Simulation summary

Ir₃Ru₃W₂ (P-6m2), Mo_W defect (site 1 of 2), 1-in-6 replacement / r2SCAN+rVV10 (remark: doubtful: it includes the strain energy of another functional's geometry) / energy of substitution 0.02 eV
Mo₂SSeTe₂ (P1), P_Se defect, 1-in-6 replacement / HSE06 hybrid DFT (remark: doubtful) / total spin moment ms of the cell 0.250 μ_B / maximum site-projected spin moment 0.047 μ_B
Ga₂Ag₃Sr (P6/mmm), Srᵢ (q = 0) defect, supercell size: 36 atoms / r2SCAN+D4 / electronic DOS in a window of about ±0.4 eV centered on the Fermi energy 0.411 states/eV per atom
AlCu₂AgSc₄ (R-3m), v_Al (q = 0) defect, supercell size: 32 atoms / r2SCAN meta-GGA / average nearest-neighbor outward relaxation at the defect site 0.002 Å / maximum host-atom displacement Δr_max 0.138 Å
MgZnS2 (Pnma), (010) surface, 5.5 Å film / HSE06 hybrid DFT / electron affinity χ 3.21 eV
AlCoRuHf (F-43m), Zn_Al defect, 1-in-8 replacement / HSE06 hybrid DFT / energy of substitution 1.84 eV
IrMn₃ (Pm-3m) / r2SCAN meta-GGA (remark: doubtful) / magnetic moment per atom 3.12 Bohr magnetons per atom
(110) Pd₃RhSc₄ surface (P4/mmm), thickness t = 9.1 Å / DFT-LDA / electronic DOS in a window of about ±0.2 eV centered on the Fermi energy 0.627 states/eV per atom
CdPb₄SeS₂Te₂ (C2/m) / SevenNet-0 (machine-learned potential) / Voigt–Reuss–Hill shear modulus 14.58 GPa / E_Hill 39.16 GPa / maximum zone-centre vibrational frequency of the computational cell 201.1 cm-1 / mixing energy relative to Pb₄CdSe₃Te₂ and Pb₄CdS₃Te₂ in the R-3m structure 0.317 meV per atom / isotropic Poisson ratio (VRH) 0.343 / longitudinal wave velocity of the polycrystalline aggregate 2.837 km s⁻¹
AuPt₃ (R-3m), Cᵢ (q = 0) defect, supercell size: 36 atoms, chemical potential limit: Pt-rich / PET-OMat-S (machine-learned potential) / defect formation enthalpy ΔHf 1.35 eV
AuSi₇C₈ (Cm), short dopant–dopant distance / DFT (PBEsol) / defect pairing energy (negative when pairing is favourable) -1.534 eV
(100) Cs₄TeHI surface (I4mm), thickness t = 11.3 Å / HSE06 hybrid DFT / calculated energy band gap 2.03 eV
HfSeHBr, two-dimensional structure / DFT (PBEsol) (remark: doubtful) / ionization energy 6.09 eV
(110) Al₂ZnNi₃ surface (P4/mmm), thickness t = 6.1 Å / DFT-LDA (remark: doubtful: it includes the strain energy of another functional's geometry) / surface energy 1.96 J m-2
pyrite-type GeN2 (Pa-3), Te substituting for Ge, 1 in 8 / r2SCAN meta-GGA / lattice parameter along the a axis 4.786 Å / mean dopant-site bond length (CN = 6) 2.226 Å / lattice volume change on a per-atom basis 6.742 %
(11-20) AlHf₂C MAX phase surface, thickness t = 6.5 Å / r2SCAN meta-GGA / work function φ 3.26 eV